Simulation summary

hexagonal LaZnSi (space group P6₃/mmc) / HISS / volume 22.5 Å³/atom
tetragonal BSi₂As (space group I4̄2d), at 1.5 GPa / vdW-DF3-opt2 / volume 16.2 Å³/atom